Computed values

Within ωB97M-V//r2SCAN+rVV10, the reaction CH3* → CH3(g) (desorption of a radical) at a surface C atom on otherwise hydrogen-terminated diamond(110) (H on an adjacent C, 1.07 nm² surface cell) (remark: not checked against measurements) is found to have a desorption energy of 3.20 eV.
The reaction Cl* → Cl(g) (desorption of a radical) at a surface In atom on otherwise H-terminated InN(0001) (H on 3 of every 4 surface atoms, including a neighbouring In, 1.30 nm² slab cell) was studied in rev-vdW-DF2//r2SCAN+rVV10 (remark: not checked against measurements), where its desorption energy equals 3.56 eV.
The reaction Al(CH3)2* → AlCH3* + CH3(g) (desorption of a radical) at a surface As atom on otherwise clean GaAs(110) surface (1.35 nm² surface cell) was studied in rev-vdW-DF2//r2SCAN+rVV10 (remark: not checked against measurements), where its desorption energy equals 2.98 eV.
Within RPBE//r2SCAN+rVV10, the reaction C2H5* → C2H5(g) (desorption of a radical) at a surface As atom on otherwise clean AlAs(001)-c(4×4)β (a neighbouring As bears nothing, the dimer is the middle one of its block, 1.28 nm² cell) (remark: not checked against measurements) is found to have a desorption energy of 0.72 eV.
The reaction C2H5* → C2H5(g) (desorption of a radical) at a surface Ga atom on otherwise clean GaP(110) surface (nothing adsorbed on one neighboring P, simulation cell of 1.25 nm²) was studied in RPBE//r2SCAN+rVV10 (remark: not checked against measurements), where its desorption energy equals 0.62 eV.